DFT results

Task: estimate the r2SCAN with hybrid band edges result for Ga0.9Sc0.1O0.91N0.39/4H-SiC (remark: a learned potential made the glass).
Answer: valence band step from the insulator to the semiconductor 1.534 eV

Task: estimate the r2SCAN with hybrid band edges result for Sc0.9Al0.1O1.29N0.14/4H-SiC (remark: a learned potential made the glass).
Answer: valence band step from the insulator to the semiconductor 1.45 eV

Task: estimate the r2SCAN with hybrid band edges result for amorphous Al0.7Si0.3N1.1 on 4H-SiC (remark: a learned potential made the glass).
Answer: valence band step from the insulator to the semiconductor 0.185 eV

Q: What does r2SCAN with hybrid band edges give for Mg0.8Si0.2O1.2/GaN (remark: a learned potential made the glass)?
A: The valence band step from the insulator to the semiconductor is 1.598 eV.

Q: What does r2SCAN with HSE06 band edges give for a film of crystalline Ni on Al2O3, interfacial oxygen 7 nm⁻² (remark: a learned potential made the glass; doubtful)?
A: The barrier height ΦBp is 2.057 eV.

Task: estimate the r2SCAN with HSE06 band edges result for a film of largely disordered Ir3Tl on ZrO2 (remark: a learned potential made the glass; doubtful).
Answer: barrier height ΦBp 3.208 eV

Task: estimate the r2SCAN with HSE06 band edges result for a film of crystalline Zr3MoC4 on Al2O3, interfacial oxygen 2 nm⁻² (remark: a learned potential made the glass; doubtful).
Answer: barrier height ΦBp 4.503 eV

Task: estimate the r2SCAN with HSE06 band edges result for Pt3Ba on amorphous HfO2 (remark: a learned potential made the glass; doubtful).
Answer: barrier height ΦBp 3.80 eV

Q: What does r2SCAN with hybrid band edges give for amorphous Ga0.8La0.2O0.91N0.39 on GaN (remark: a learned potential made the glass)?
A: The valence band step from the insulator to the semiconductor is -0.234 eV.

Q: What does r2SCAN+rVV10 with HSE06 band edges give for 1L-BiOCl contacted by Zn (0001) (remark: this method failed a lab check: a barrier's change between two contacts, against spectra)?
A: The barrier height ΦBp is 3.763 eV.

Q: What does r2SCAN with hybrid band edges give for Sc0.6B0.4O1.5/GaN (remark: a learned potential made the glass)?
A: The valence band step from the insulator to the semiconductor is 0.981 eV.

Task: estimate the r2SCAN with hybrid band edges result for Sc0.7Zr0.3O1.65/4H-SiC (remark: a learned potential made the glass).
Answer: valence band step from the insulator to the semiconductor 2.232 eV

Q: What does r2SCAN with hybrid band edges give for amorphous Si0.5Ti0.5O1.22N0.52 on GaN (remark: a learned potential made the glass)?
A: The valence band step from the insulator to the semiconductor is 0.087 eV.

Q: What does r2SCAN with hybrid band edges give for amorphous Al2Sr2O5 on GaN (remark: a learned potential made the glass)?
A: The valence band step from the insulator to the semiconductor is 0.981 eV.

Q: What does r2SCAN with hybrid band edges give for Ga0.5Y0.5O1.29N0.14/GaN (remark: a learned potential made the glass)?
A: The valence band step from the insulator to the semiconductor is 0.637 eV.

Q: What does r2SCAN with hybrid band edges give for amorphous La0.6Ta0.4O1.16N0.5 on 4H-SiC (remark: a learned potential made the glass)?
A: The valence band step from the insulator to the semiconductor is 1.071 eV.